First-principles data

Si–Ge oxidation by Cl₂(aq) in SiGe modeled as the SiH₂(GeH₃)-GeH₃ cluster, 3 further explicit waters, etchant at 1 mol/L, one-step oxidation by LC-ωPBE-D3(BJ)/SMD//B3LYP-D4 (remark: this method missed its lab check; ωB97M-V's barriers for Ge and SiGe are far above those from measured etch rates) -> Gibbs energy barrier at 25 °C (largest rise from the reactants or any minimum reached first) 120.6 kJ/mol, log10 of the Eyring rate per bond in s⁻¹ (25 °C, 1 mol/L of etchant) -8.3
Mo(110) (clean), band of the up-and-down vibration of H bonded to three Mo (mixed with the in-plane vibration of H bonded to three Mo; one mode per cell) at the reacting site before the step OMe* + H* → MeOH (earlier: MeOH dissociates at a bond to H), 1.1 nm² cell by DFT (PBEsol) (remark: not checked against measurements) -> infrared intensity (per cell, field normal to the surface) 0.5 km/mol
a-GaZnO (Ga:Zn = 1:5), O atom (bonded to 1 Ga and 2 Zn; to 1 Ga and 3 Zn without the defect; 2.91 Å from the defect) at an O vacancy (charge +2; the missing O was bonded to 4 Zn; nearest metals Zn at 1.9 Å, Zn at 2.0 Å, Zn at 2.3 Å, Zn at 2.4 Å and Ga at 2.9 Å) by r2SCAN meta-GGA (remark: not checked against measurements; a learned potential made the glass; without the cell's charged background, about 0.2 eV higher per unit of positive charge; with the core hole its sign may differ) -> initial-state O 1s binding-energy shift (relative to its element's mean in the defect-free film) -0.13 eV, initial-state O 1s binding-energy shift (relative to the same atom without the defect) -0.59 eV
OH-terminated α-cristobalite SiO₂(101), 4.9 single SiOH/nm², reaction O-Fe(C5H5)* + N2H4 → O-Fe(NHNH2)* + CpH (co-reactant's ligand exchange; following O-H* + FeCp2 → O-Fe(C5H5)* + CpH; the grafted Fe is bonded to one O and one OH of the surface), 1.63 nm² cell by transition-state theory on ωB97M-V//r2SCAN+rVV10 (remark: r2SCAN+rVV10 missed its lab check on barriers; a lower path may exist; the products lie above the transition state) -> log10 of the rate of crossing the barrier in s⁻¹ (from the gas at 1 Torr, per free site, 200 °C) -6.0, log10 of the rate of crossing the barrier in s⁻¹ (from the gas at 1 Torr, per free site, 300 °C) -4.8, log10 of the rate of crossing the barrier in s⁻¹ (from the gas at 1 Torr, per free site, 400 °C) -3.9, log10 of the rate constant of crossing the barrier in s⁻¹ (from the adsorbed state, 100 °C) -8.8, log10 of the rate constant of crossing the barrier in s⁻¹ (from the adsorbed state, 200 °C) -4.3, log10 of the rate constant of crossing the barrier in s⁻¹ (from the adsorbed state, 300 °C) -1.4
a-InZnO (In:Zn = 5:1), O atom (bonded to 3 In; 3.25 Å from the defect) at interstitial H (charge +1; as a hydroxyl; nearest metals In at 2.6 Å, In at 2.8 Å, In at 2.9 Å, In at 2.9 Å and In at 3.1 Å) by r2SCAN meta-GGA (remark: such values missed their lab check; a learned potential made the glass) -> quadrupole coupling C_Q of ¹⁷O 3.81 MHz, field-gradient asymmetry η 0.38
4H-SiC [P63mc], Mg on Si's site next to vanadium (V, which isn't a vacancy) on Si's site, 4H polytype, charge -2, spin 1/2, on the quasi-cubic site of Si and the quasi-cubic site of Si, about C1 symmetry, nucleus: Si with 4 C at 1.81 to 1.91 Å, 3.1 Å from the atom with the most spin by DD-PBE0 on HSE06 geometries (remark: the isotropic part lacks core polarization) -> isotropic ²⁹Si hyperfine coupling a -27.5 MHz, axial ²⁹Si hyperfine coupling b (A∥ = a + 2b) -1.37 MHz
monoclinic Ga₂O₃, O vacancy adjacent to Zn at the Ga position, charge 0, spin 1/2, on the O site with 3 Ga at a mean 1.91 Å and the Ga site with 6 O at a mean 2.00 Å, about C1 symmetry, nucleus: O with 4 Ga at 1.88 to 2.07 Å, 1.88 Å from the atom with the most spin by HSE06 hybrid DFT (remark: this charge is never the stable one) -> isotropic ¹⁷O hyperfine coupling a -36.3 MHz, axial ¹⁷O hyperfine coupling b (A∥ = a + 2b) -6.67 MHz, quadrupole coupling eQVzz/h of ¹⁷O -2.48 MHz, field-gradient asymmetry η 0.05, net spin on the atom (in its Voronoi cell) 0.041 electrons, net s spin on the atom (in its PAW sphere) 0.004 electrons
amorphous In-Ga-Zn oxide (In:Ga:Zn = 1:3:2), O atom (bonded to 1 In and 2 Ga; 2.91 Å from the defect) at interstitial H (charge -1; as H on metal; nearest metals Zn at 1.8 Å, In at 2.0 Å, Zn at 2.0 Å, Ga at 3.1 Å and Zn at 3.6 Å) by LAK on r2SCAN geometries (remark: such values missed their lab check; a learned potential made the glass; usually not the lowest form at this charge; includes a lasting rearrangement of the glass) -> quadrupole coupling C_Q of ¹⁷O 4.86 MHz
H-Ge(111) surface with each top Ge atom singly terminated, etch step (*Ge)GeH3 + HCl(g) → *GeH + GeH3Cl(g) (HCl breaking the last Ge-Ge back bond), 1.25 nm² cell by r2SCAN+rVV10 -> Ge-Cl distance at the transition state (a bond that the reaction forms) 2.90 Å, Ge-H distance at the transition state (a bond that the reaction forms) 1.76 Å, Cl-H distance at the transition state (a bond that the reaction breaks) 2.05 Å, Ge-Ge distance at the transition state (a bond that the reaction breaks) 2.87 Å, lower bound on the transition state's imaginary frequency 239 cm-1
gas-phase abstraction Cu(P(CH3)3)(acac) + NH2 → Cu(P(CH2)(CH3)2)(acac) + NH3, acac: acetylacetonate by ωB97M-V//ωB97X-D3(BJ) (remark: this method missed its lab check on transition metals' reaction enthalpies) -> reaction enthalpy at 298 K -29.4 kJ/mol, Gibbs energy of reaction at 100 °C and 1 bar -27.3 kJ/mol, Gibbs energy of reaction at 200 °C and 1 bar -26.6 kJ/mol, Gibbs energy of reaction at 300 °C and 1 bar -25.8 kJ/mol, Gibbs energy of reaction at 400 °C and 1 bar -25.1 kJ/mol
adsorption structure of CO₂ on bare, non-hydroxylated β-Si₃N₄(0001), coverage 0.67 per nm², intact by r2SCAN+rVV10 (remark: the surface is metastable, as it has a lower form) -> shortest bond from adsorbate O to surface Si 1.77 Å, shortest bond from adsorbate C to surface N 1.33 Å, largest change in C-O bond length on adsorption 0.176 Å
a-InGaO (In:Ga = 1:5), Ga atom (with a share of the trapped electrons; neighbours O at 1.84, 1.91 and 1.97 Å; nearest metal Ga at 2.43 Å; 1.39 Å from the defect) at an O vacancy with one H 2.9 Å away (charge -1; as H on metal; the missing O was bonded to 4 Ga; the metals nearest to the vacant site are Ga at 1.4 Å, Ga at 1.5 Å, Ga at 2.4 Å, Ga at 3.5 Å and Ga at 3.8 Å) by LAK ΔSCF on r2SCAN geometries (remark: not checked against measurements; a learned potential made the glass; metals trap two of the electrons, and in HSE06 such forms are almost never as stable as charge +1; without the cell's charged background, about 0.2 eV higher per unit of positive charge) -> core-level Ga 2p binding-energy shift (relative to its element's mean in the defect-free film) -0.70 eV
the aqueous reaction SiF3(CH2SiH3) + H3PO4 → SiH3(CH3) + SiF3(OP(O)(OH)2), undissociated molecules at 1 mol/L in pure water, no explicit solvent by PBE0-D3(BJ)/SMD//B3LYP-D4 (remark: checked against only a few measurements) -> Gibbs energy of reaction at 25 °C -52.3 kJ/mol
In₂O₃ with an amorphous structure, In atom (bonded to 6 O; 2.15 Å from the defect) at an O vacancy (charge +2; the missing O was bonded to 4 In; nearest metals In at 2.1 Å, In at 2.3 Å, In at 2.6 Å, In at 2.7 Å and In at 3.3 Å) by r2SCAN meta-GGA (remark: such values missed their lab check, which had only other elements; a learned potential made the glass) -> quadrupole coupling C_Q of ¹¹⁵In -189 MHz, field-gradient asymmetry η 0.31
N on Si's site with added H near the interface of SiO2 on Si0.75Ge0.25(001) strained to Si, 8.1 Å into the Si0.75Ge0.25 from interface 1 by r2SCAN meta-GGA (remark: one site in one model; the passivant doesn't stay bonded at the defect; not checked against measurements) -> passivation reaction energy (negative if exothermic) exchanging atoms with H2 molecules (Fermi level at mid-gap of Si0.75Ge0.25) -0.42 eV
amorphous-phase WO₃, one N2 molecule, at one cell's bottleneck, centred 3.34 Å from the nearest atom of the undisturbed glass, closest contact N to O 3.12 Å by rev-vdW-DF2 on r2SCAN+rVV10 geometries (remark: not checked against measurements; a learned potential made the glass; its cells are open ones, with large voids; the gas only turns or shifts at the saddle; the barrier is only a lower bound for its path; a lower path may be missing) -> barrier to permeation (highest point of the easiest path through the glass, relative to the free gas) -0.13 eV, barrier to diffusion (highest point of the easiest path through the glass, relative to the lowest site) 0.20 eV
Ru(0001) (clean), band of the antisymmetric deformation of CH3 bonded to N (mixed with the umbrella of CH3 bonded to N; the lower in wavenumber of 2 such; 4 modes per cell) at the reacting site after the step Ta(NMe2)5 → Ta(NMe2)4* + NMe2*, 1.0 nm² cell by DFT (PBEsol) (remark: not checked against measurements; another conformer than in r2SCAN+rVV10; the product may have lower forms) -> infrared intensity (per cell, field normal to the surface) 0.4 km/mol
monoclinic ZrO₂, O vacancy, fourfold O site, neutral, averaged over directions by PBEsol (partly with r2SCAN force constants) + T-matrix and Boltzmann transport (remark: the same calculation in r2SCAN missed its lab check; the host's anharmonic force constants fit less well than usual; a lower structure may have been missed; this charge state may not be the stable one) -> threshold defect concentration (lowering the lattice thermal conductivity at 300 K by 10%) 2.6e+20 cm⁻³
cubic BAs [F-43m], interstitial Zr, in the lowest form on its migration path by DD-r2SCAN (remark: not checked against measurements) -> lowest principal value of the elastic dipole (positive if it expands the crystal) (charge 0) 13.1 eV, middle principal value of the elastic dipole (positive if it expands the crystal) (charge 0) 13.1 eV, highest principal value of the elastic dipole (positive if it expands the crystal) (charge 0) 53.9 eV
cluster of 3 aluminum atoms on an octahedrally coordinated (1T) SnS₂ monolayer, lowest heaped or upright form by r2SCAN+rVV10 -> shortest Al-Al distance within the cluster 2.58 Å, shortest distance to a surface S atom 2.28 Å, net Bader charge on the cluster 3.89 e, net Hirshfeld spin moment on the cluster 0.0 μB, adhesion energy against the free cluster frozen in this shape (positive if bound) 4.73 eV
amorphous mixed oxide of indium, gallium and zinc in the atomic proportions 2:3:1, Ga atom (bonded to 5 O; 2.55 Å from the defect) at interstitial H (charge -1; as a hydroxyl; nearest metals Ga at 2.6 Å, Ga at 2.6 Å, Ga at 2.8 Å, Ga at 3.4 Å and Zn at 3.4 Å) by LAK on r2SCAN geometries (remark: such values missed their lab check; a learned potential made the glass; it may ionize in a larger cell; metals trap two of the electrons, and in HSE06 such forms are almost never as stable as charge +1) -> quadrupole coupling C_Q of ⁷¹Ga 8.0 MHz
ordered In₀.₇₅Al₀.₂₅As [P-43m, No. 215], Pt at the In position, an ordered alloy, with the pure elements as reservoirs by r2SCAN+rVV10 with HSE06 band edges (remark: not checked against measurements) -> formation energy with Fermi level in mid gap 1.87 eV, most stable charge with Fermi level in mid gap 0.00 e
Si(111):OH (one OH bound to each first-layer Si), etch step (*Si)3Si(OH) + HF(g) + HF(g) → (*Si)3SiF + HF(g) + H2O(g) (HF replacing OH, with a second HF as the proton's relay), 1.15 nm² cell by HSE06-D3(BJ)//r2SCAN+rVV10 with a CCSD(T) cluster correction (remark: r2SCAN+rVV10 missed its lab check on barriers; a higher saddle may lie on the way) -> activation barrier (from the adsorbed state) 1.25 eV, transition-state energy (relative to the separated reactants) -0.18 eV, reverse barrier (from the adsorbed products) 1.29 eV, overall barrier (largest rise from any state to a later one, desorption included) 1.25 eV
bixbyite Y₂O₃, Zr at the Y position adjacent to Zr at the Y position, charge -1, spin 1/2, on the Y site with 6 O at a mean 2.28 Å and the Y site with 6 O at a mean 2.28 Å, about C1 symmetry, nucleus: O with 1 Zr at 2.16 Å and 3 Y at 2.25 to 2.32 Å, 2.16 Å from the atom with the most spin by HSE06 hybrid DFT -> isotropic ¹⁷O hyperfine coupling a -6.58 MHz, axial ¹⁷O hyperfine coupling b (A∥ = a + 2b) -3.65 MHz, quadrupole coupling eQVzz/h of ¹⁷O -0.83 MHz, field-gradient asymmetry η 0.62, net spin on the atom (in its Voronoi cell) 0.058 electrons, net s spin on the atom (in its PAW sphere) 0.001 electrons
gas-phase complex formed between MoI₄ and (CH₃)₂NNH₂ before protolysis releases HI and leaves Mo(CH₃N(CH₃)NH)I3, triplet by PBE0-D3(BJ)//ωB97X-D3(BJ) (remark: not checked against measurements) -> enthalpy at 298 K relative to the separated reactants -89.8 kJ/mol
amorphous In-Ga-Zn oxide (In:Ga:Zn = 1:4:1), O atom (bonded to 1 In and 2 Ga at 1.84 to 2.19 Å), defect-free, quenched sample 8 by r2SCAN with semicore states (remark: such values missed their lab check; a learned potential made the glass) -> quadrupole coupling C_Q of ¹⁷O 5.23 MHz
reaction Ni(dmap)2* → Ni(dmap)* + dmap* on Ni/Si-terminated NiSi(111) precovered with 10.4 O per nm², 1.54 nm² cell, dmap: 1-dimethylamino-2-propoxide by RPBE//rev-vdW-DF2 (remark: the layer has a lower arrangement that the search missed; the barrier may be far too high, as the path may not begin at the reactant's lowest pose; the surface itself rearranges; counts from the reactant's rearranged layer; the top may be too high, as its layer is in a higher form than the reactant's; may include a further rebuilding of the surface; a lower path may have been missed; any barrier to entering the layer is left out) -> energy of the transition state relative to the gas-phase reactant 0.66 eV
ZrC [Fm-3m], Re migration by the vacancy mechanism, on Zr's site, paired with a vacancy of Zr, rich limits set by the pure elements or spontaneous vacancies, ignoring other compounds by optB86b-vdW on r2SCAN geometries (remark: the same calculation in r2SCAN missed its lab check; a lower path may be missing; diffusion in real samples may be far faster) -> activation energy of diffusion with equilibrium vacancies (Zr-rich) 11.64 eV, activation energy of diffusion with equilibrium vacancies (C-rich) 10.45 eV
homobilayer of antiparallel GaSe-type GaTe in the AbbA BaaB configuration, sites lettered from the bottom, anions in capitals by DFT-LDA (remark: not checked against measurements) -> interlayer spacing between the facing atomic planes 3.333 Å, interlayer shear mode of rigid layers 13.0 cm-1, interlayer breathing mode of rigid layers 23.1 cm-1
InP [F-43m, No. 216], substitutional Ga on the P site at the P-core 90° Shockley partial, Burgers vector 1/6⟨112⟩, line along ⟨110⟩, glide plane (111), core structure: glide set, with the double-period reconstruction, one defect per 16.7 Å of line by HSE06 on r2SCAN geometries (remark: the same calculation in r2SCAN missed its lab check in Si) -> binding energy to the dislocation (positive if they attract, charge 0) 1.91 eV, binding energy to the dislocation (positive if they attract, charge -1) 1.94 eV, binding energy to the dislocation (positive if they attract, charge -2) 2.06 eV
o-HfO₂ [Pca2₁, No. 29], Sr at the Hf position adjacent to N at the O position, charge -1, at a 3-fold site of O, C1 symmetry, atom: the defect's N, with 1 O, 3 Hf and 1 Sr as neighbours by r2SCAN meta-GGA -> on-site force constant (stiffest axis, with all other atoms held) 26.4 eV/Å², on-site force constant (middle axis, with all other atoms held) 19.0 eV/Å², on-site force constant (softest axis, with all other atoms held) 6.32 eV/Å²
IrAl [Pm-3m], randomly placed Si atoms on Al sites, 2.8 per 100 lattice sites, or 6% of the Al sites by DFT (PBEsol) -> density of states at the Fermi level 0.38 states/(eV atom)